[HSE06 on r2SCAN geometries] amorphous 1:1:2 indium-gallium-zinc oxide, H atom (of a hydroxyl; nearest O at 0.966 and 2.97 Å; its O has Zn at 2.04 Å (which has 4 O), Zn at 2.07 Å (4 O), In at 2.36 Å (5 O)) at an O vacancy holding two H (charge +2; as one H on metal and a hydroxyl; the missing O was bonded to 1 In, 1 Ga and 2 Zn; nearest metals Zn at 2.0 Å, Zn at 2.0 Å, In at 2.2 Å, Ga at 2.4 Å and Zn at 3.4 Å) (remark: such values missed their lab check, which had only other elements; a learned potential made the glass): ²H quadrupole coupling constant C_Q = 0.308 MHz, electric field gradient asymmetry parameter = 0.01
[hybrid DFT (HSE06)] monoclinic zirconium dioxide in P2_1/c, substitutional Te impurity at the O site (TeO), charge -1, spin 1/2, on the O site with 3 Zr at a mean 2.09 Å, about C1 symmetry, nucleus: Zr with 6 O at 2.11 to 2.26 Å and 1 Te at 2.60 Å, with the most spin: Voronoi atomic spin population ρ = 0.404 electrons, s contribution to the site's PAW-sphere spin magnetisation = 0.030 electrons, Nd↑ − Nd↓ in the atom's PAW sphere = 0.296 electrons
[harmonic transition-state theory on r2SCAN+rVV10//rev-vdW-DF2] reaction Sc(Me-amd)Cp2* → Sc(cyclo[CCHCHCHCH])(Me-amd)(Cp)* + H* on Al/Sc-terminated Al3Sc(111) precovered with 2.5 CH3CH(CH2)CH3 per nm², 2.03 nm² cell, Me-amd: N,N'-dimethylacetamidinate (remark: the same calculation in rev-vdW-DF2 missed its lab check on clean surfaces' barriers; any barrier to entering the layer is left out; may be too fast, as any rise to the separated fragments isn't counted): log10 of the reactive sticking coefficient at 300 °C, neglecting site blocking by the layer = -5.5
[HSE06 (partly with r2SCAN force constants) + T-matrix and Boltzmann transport] GaAs (gallium(III) arsenide), substitutional Sn impurity at the As site (SnAs), charge state +1, 2 unpaired electrons, free-carrier scattering neglected, defect concentration 1 × 10²⁰ cm⁻³ (remark: the same calculation in r2SCAN missed its lab check on dopants that give free carriers; the defect's scattering is probably a little low; leaves out scattering by the defect's spin or reorientation; rough, as its electronic state depends on the k-points): κL (300 K, defect IFC perturbation only) = 27.8 W/m-K
[rev-vdW-DF2] decomposition of surface-bound CH3CH(CH3)OH to surface-bound CH3CH(CH3)O and H on Ru(0001) with 2.9 coadsorbed PF3 per nm², supercell area of 1.02 nm² (remark: this method missed its lab check on clean surfaces' barriers): activation barrier relative to the adsorbed reactant = 0.79 eV, transition-state energy relative to that on the clean surface, both referenced to the gas phase = -0.09 eV
[DFT (r2SCAN)] Ti2AlC in P63/mmc, Pd on C's site: magnetic moment on the Pd atom = 0 μ_B, defect relaxation volume = 11.2 Å³, d_min(Pd-Ti) = 2.38 angstrom, d_min(Pd-C) = 2.40 angstrom
[r2SCAN molecular dynamics] non-crystalline SiO2 with F, in reconstructed form, one impact of a neutral 5 eV Cl atom, impacting along the normal, in-plane distances 0.56 Å from F (1.4 Å below the top) and 0.92 Å from Si (2.3 Å below the top), at 0 K, when the force on the projectile peaks (remark: one trajectory, not a mean; a learned potential made the glass): force acting on the projectile = 8.1 eV/Å, projectile–nearest F distance = 1.82 angstrom, height of the topmost host atom minus that of the projectile = -0.14 angstrom
[r2SCAN+rVV10] m-ZrO2 in P21/c with Se replacing anions on 3.12% of anion sites, Zr32O62Se2 cell at its equilibrium lattice parameters (remark: not checked against measurements): mean optical dielectric constant = 5.23
[DFT (r2SCAN)] SiC (silicon carbide) in F-43m, interstitial Li at the core of the pure-edge Lomer dislocation with Si core atoms, Burgers vector 1/2⟨110⟩, line along ⟨110⟩, glide plane (001), core structure: 5/7 ring, one defect per 12.3 Å of line (remark: this method missed its lab check in Si; the crystal between the cell's cores is strongly sheared): defect–dislocation binding energy for q = +1, positive for attraction = 1.65 eV
[LAK ΔSCF on r2SCAN geometries] amorphous Al2O3 between TiN(001) electrodes with 5.2 more O per nm², Al atom (bonded to 4 O at 1.73 to 1.98 Å; 2.1 Å from the defect's centre; 3.6 Å into the amorphous Al2O3 from the electrode's outer plane) at an O vacancy (2.1 Å into the amorphous Al2O3 from the electrode's outer plane) in a stack (remark: atoms' shifts narrowly missed their lab check; one small model of the interface; the stack has a lower, rebuilt form; the frozen core made Al's shifts 12% off in test molecules): Al 2p core-level shift relative to the same atom in the defect-free structure = 0.95 eV
[DFT (r2SCAN)] BaSnO3 in Pm-3m, (110) surface, cubic perovskite structure, 17.5 Å slab, relaxed in the 1×1 cell, a cut that shares one atomic plane's atoms between the two sides, with O outermost on both sides, for the O atom 1.17 Å below the outermost atom (remark: may depend on the slab's thickness): atomic displacement along the outward surface normal from the bulk-truncated position = 0.01 angstrom, in-plane displacement from the bulk position = 0.27 angstrom, Bader charge = -1.35 e, d_min(O-Sn) = 2.094 angstrom
[RPBE on r2SCAN geometries] W (tungsten) in Pm-3n, Re diffusion via vacancies, occupying the W lattice site, associated with a missing W atom (remark: not checked against measurements): Em along [100] = 3.00 eV, upper limit on the migration energy for diffusion in all three dimensions = 3.21 eV, energy of the highest solute–vacancy exchange transition state above the lowest-energy solute–vacancy pair = 2.96 eV, impurity–vacancy binding energy (positive if attractive) = 0.08 eV
[DFT (r2SCAN)] NiAl in Pm-3m, Si migration by the vacancy mechanism, starting from Si on Ni's site and a vacancy of Ni, whose lowest pair has Si moved to Al's site (remark: not checked against measurements; the host rearranges differently round the pair and the lone vacancy): impurity–vacancy binding energy (positive if attractive) = 0.21 eV
[r2SCAN+rVV10] N2O on GaN(0001) with 75% of top Ga sites capped by NH2 and 25% by NH3, molecular adsorption, coverage 0.95 nm⁻² (remark: the slab has an unscreened polarization field): adsorbate net charge from Bader analysis = -0.02 e, change in vacuum level on adsorption = 0.01 eV
[DFT (r2SCAN)] amorphous In-Ga-Zn oxide (In:Ga:Zn = 2:1:3), O atom (bonded to 3 In and 1 Zn; to 3 In without the defect; 3.10 Å from the defect) at interstitial H (charge -1; as a hydroxyl; nearest metals Zn at 2.5 Å, Zn at 2.6 Å, In at 2.8 Å, Ga at 3.0 Å and In at 3.2 Å) (remark: such values missed their lab check; a learned potential made the glass; it may ionize in a larger cell; metals trap two of the electrons, and in HSE06 such forms are almost never as stable as charge +1; includes a lasting rearrangement of the glass; the sign means little, as η is near 1): ¹⁷O quadrupole coupling constant (C_Q) = 2.20 MHz, electric field gradient asymmetry parameter = 0.92
[DFT (r2SCAN)] GaAlAs2 (P-4m2) doped with oxygen to 6.8×10²⁰ cm⁻³ (3.12% of the arsenic sites), ordered alloy, neutral dopant supercell, cell not relaxed after doping (undoped r2SCAN lattice), m site, no spin-orbit (remark: not checked against measurements; another form is close in energy, and other methods may prefer it; the conduction band edge is ill-defined): shift on doping of the fourth-lowest level into which the conduction band edge splits (majority spin) = 0.190 eV, spectral weight of the fourth-lowest level into which the conduction band edge splits (majority spin) = 7 %, shift on doping of the fifth-lowest level into which the conduction band edge splits (majority spin) = 0.234 eV, spectral weight of the fifth-lowest level into which the conduction band edge splits (majority spin) = 9 %